First-principles data

We ran PET-OMAD-S (machine-learned potential) on Ca<sub>3</sub>Ga<sub>2</sub>Ru<sub>2</sub>Sr (Cm) ([010]–[100] shear strain: +3.38%) and found that its E<sub>strain</sub> is 1.889 meV atom⁻¹ and its shear stress component is 0.590 GPa.
Experimentally, As2Zn (P21/c) has a density of 5.08 g/cm³. When As<sub>2</sub>Zn (P-3m1) is calculated with DFT (r2SCAN), the lattice parameter a is 3.677 Å, the lattice parameter c is 4.830 Å, the theoretical density is 6.320 g/cm3, the average nearest-neighbor distance is 2.645 Å and the min. NN distance for Zn is 2.684 Å.
When NaRb<sub>3</sub>S<sub>2</sub> (P-4m2) is calculated with PET-OMat-S (machine-learned potential), the volume per atom is 36.4 A^3/atom.
We ran hybrid DFT (HSE06) on VHfO4 (P-421m, no. 113) (constrained to the HfNbO4 lattice) and found that its largest on-site spin moment is 1.010 μB.
We ran DFT-LDA on In<sub>2</sub>O<sub>6</sub>W (I-42m) and found that its Debye temperature from elastic constants is 363.0 K.
When Mg2AlTaO6 (R3) is calculated with DFT (r2SCAN), the formation enthalpy is -3.17 eV per atom.
When CCl<sub>2</sub>F<sub>3</sub>I (Cmce) (under uniaxial strain of +2.4% in the [001] direction, other dimensions fixed) is calculated with rVV10 (remark: doubtful), the electron band mass is 3.07 m_0.
We ran DFT (PBEsol) on Al<sub>4</sub>As<sub>7</sub>B<sub>3</sub> (R3m) and found that its volume per atom is 18.9 A^3/atom.
We ran PBE0 on AgCdInSe<sub>4</sub>Si (I-4) and found that its volume per atom is 28.9 A^3/atom.
When AgAs<sub>4</sub>BC<sub>4</sub> (P-43m) is calculated with DFT (r2SCAN), the volume per atom is 30.7 A^3/atom.
We ran SevenNet-l3i5 (machine-learned potential) on Al<sub>2</sub>Ni<sub>4</sub>ScTi (P-6m2) and found that its formation enthalpy is -0.62 eV per atom.
When Cu<sub>2</sub>Hf<sub>2</sub>In<sub>2</sub>SSe<sub>5</sub> (Pm) (-1.5% uniaxial deformation along [100]) is calculated with DFT (PBEsol), the volume per atom is 22.6 A^3/atom.
We ran evGW@r2SCAN on C<sub>10</sub>H<sub>8</sub>BrN<sub>3</sub>O<sub>2</sub> (P2<sub>1</sub>/m) (+2% (001) biaxial strain) and found that its computed direct band gap is 5.843 eV.
We ran DFT (r2SCAN) on C<sub>2</sub>FeZr (P4/nmm) and found that its stiffness matrix element C44 is 97.73 GPa, its Hill-averaged Poisson ratio is 0.290, its polycrystalline P-wave velocity is 7.921 km/s, its isotropic aggregate V<sub>S</sub> is 4.304 km/s and its Debye temperature from elastic constants is 660.4 K.
We ran DFT-LDA on Cd5Pb2S6Se (R3m) and found that its formation enthalpy is -0.60 eV per atom.
When CaHf<sub>2</sub>O<sub>6</sub>Sr (Pmn2<sub>1</sub>) is calculated with SevenNet-0 (machine-learned potential), the volume per atom is 13.4 A^3/atom.
We ran PBEsol+DMFT on CCo<sub>2</sub> (Pnnm) and found that its maximum long-time d-shell magnetic moment in the paramagnetic phase is 0.221 μB, its largest instantaneous d-electron local moment is 1.452 μB and its mass enhancement m*/m is 1.518.
We ran SOGGA on tetragonal LaO<sub>4</sub>V (under uniaxial strain of +2% in the [100] direction, other dimensions fixed) and found that its electron band mass is 1.20 m_0.
We ran hybrid DFT (HSE06) on O<sub>3</sub>SiSr (Pm-3m) and found that its electron band mass is 0.33 m_0.
When SNAS (Al<sub>3</sub>NbO<sub>14</sub>Si<sub>2</sub>Sr<sub>3</sub>) is calculated with DFT (PBEsol) (remark: without LO-TO splitting), the top zone-centre optical mode is 977 cm^-1.
When Sr4SSe3 (Cmmm) is calculated with TM, the volume per atom is 29.6 A^3/atom.
When PdSi<sub>2</sub> (Fm-3m) is calculated with DFT (r2SCAN), the density of states within about 0.2 eV of the Fermi energy is 0.283 states/eV per atom, the mean carrier speed at the Fermi energy is 8.300 10⁵ m/s and the ΔE (vs. C2/m phase) is -21.80 meV atom⁻¹.
When Al<sub>4</sub>HfIr<sub>5</sub> (P4/mmm) (under uniaxial strain of +2.25% in the [001] direction, other dimensions fixed) is calculated with PET-OMat-S (machine-learned potential), the E<sub>strain</sub> is 8.094 meV atom⁻¹ and the σ (uniaxial, tension positive) is 7.793 GPa.
We ran DFT (PBEsol) on Ba<sub>2</sub>CuFO<sub>2</sub> (R-3m) and found that its low-frequency dielectric constant is 12.6.
We ran hybrid DFT (HSE06) on Ag<sub>3</sub>Ba<sub>2</sub>P<sub>2</sub>Se<sub>2</sub> (I4/mmm) and found that its computed E<sub>gap</sub> is 0.00 eV.
We ran DFT (r2SCAN) on Al<sub>4</sub>Cu<sub>3</sub>GeLa<sub>2</sub> (P-4m2) (constrained to the La<sub>2</sub>Au<sub>3</sub>Al<sub>4</sub>Ge lattice) and found that its computed E<sub>gap</sub> is 0.00 eV.
We ran BLYP on Al<sub>6</sub>Co<sub>2</sub>NiRh<sub>2</sub>Ru (Pmm2) and found that its density of states within about 0.4 eV of the Fermi energy is 0.355 states/eV per atom.
When Al<sub>4</sub>GaN<sub>2</sub>P<sub>3</sub> (R3m) (+0.8% (10-10) biaxial strain) is calculated with DFT (PBEsol), the volume per atom is 16.4 A^3/atom.
We ran DFT (r2SCAN) on Ag<sub>2</sub>CaGe<sub>2</sub> (I4/mmm) (+1.5% (001) biaxial strain) and found that its out-of-plane strain normal to (001) is -1.388 %.
When AgCu<sub>3</sub>Pt<sub>4</sub>Sb<sub>8</sub> (P-3m1) is calculated with MACE-MPA-0 (machine-learned potential), the volume per atom is 21.5 A^3/atom.
When Hg<sub>6</sub>SSe<sub>4</sub>Te (C222) is calculated with DFT (r2SCAN), the volume per atom is 30.0 A^3/atom.
We ran hybrid DFT (HSE06) on AgAu<sub>3</sub>In<sub>2</sub>Sn<sub>3</sub> (P3m1) and found that its volume per atom is 23.7 A^3/atom.